Calculated properties

compound & system & method & ligand ring N–Fe Wiberg bond order & Fe–hydroxido Wiberg BO & smallest Wiberg bond order among the Fe–OH2 bonds & Fe–H₂O Wiberg bond order (highest value) \\
\hline
[Fe(C2H3N3)(OH)(H2O)4]2+ in water & octahedral, sextet, ligand bound by 1 ring N, protonated at ring N; ligand, in any protonation state: 1,2,3-triazole & ωB97M-V/SMD//B3LYP-D4 with no outer waters & 0.26 & 0.71 & 0.16 & 0.22 \\